With r2SCAN with HSE06 band edges, we obtain for a terbium atom occupying an indium lattice site in double perovskite barium indium niobate (in the growth that favours it most) (remark: further charges may be stable) an E_form at the VBM (q = 0) of 0.25 eV and an E_form at the VBM (q = -2) of 10.56 eV.
With r2SCAN with HSE06 band edges, we obtain for interstitial H in BaCu2O2 in I41/amd an unpaired electron count at charge +1 of 0.00, an unpaired electron count at charge 0 of 1 and an unpaired electron count at charge -1 of 0.00.
With r²SCAN, we obtain for the (11-20) surface of CdGaAsS in R3m (ending in CdGaAsS over CdGaAsS) an E_surf of 0.55 J/m².
Calculations on a (100)-oriented monoclinic CoAgTe4 surface in C2/m, #12 (terminated by Te over Te and AgCo) with r2SCAN+rVV10 yield an E_surf of 0.40 J/m².
With r2SCAN with HSE06 band edges, we obtain for Li on Sr's site in SrGa2O4 in P21/c (site 4e at 0.22 0.61 0.23) (remark: further charges may be stable) a zero-phonon line for electron capture in charge state 0 of 2.94 eV, a dFC (electron capture, initial charge state 0) of 1.41 eV, an average phonon energy for electron capture in charge state 0 of 52 meV, a lower bound on the Huang–Rhys factor S for electron capture in charge state 0 of 27.0, a classical nonradiative multiphonon (NMP) barrier for electron capture in charge state 0 of 0.42 eV and a PL peak position for radiative electron capture by the 0 charge state of 1.53 eV.
Calculations on Ni on Ag's site in CsAg5Te3 in P42/mnm (site 8i at 0.01 0.4 0) with r2SCAN+rVV10 with HSE06 band edges yield a (+/0) CTL above the VBM of 0.06 eV and a donor ionization energy (+/0) of 0.46 eV.
Calculations on a (001)-oriented tetragonal Au2Nb3 surface in I4/mmm, #139 (terminated by Au over Nb) with r²SCAN yield a work function Φ of 4.74 eV.
With r²SCAN, we obtain for the (10-11) surface of Y5Sn3 in P63/mcm (ending in Y over Sn) an E_surf of 1.22 J/m².